Calculated properties

Within HSE06 hybrid DFT, a C substitutional on O in monoclinic zirconium dioxide (Wyckoff 4e, x = 0.43, y = 0.17, z = 0.66) (remark: further charges may be stable) is found to have a transition level (4+/3+) above Ev of 2.52 eV, a transition level (4+/3+) below Ec of 2.74 eV, a triple donor level (3+/2+) above Ev of 3.07 eV, a triple donor level (3+/2+) below Ec of 2.19 eV, a double donor level (2+/+) above Ev of 3.08 eV and a double donor level (2+/+) below Ec of 2.18 eV.

Within r2SCAN meta-GGA, a (1 1 1) slab of Heusler Co2GaV (terminated by Co over Ga) is found to have a vacuum work function of 3.83 eV.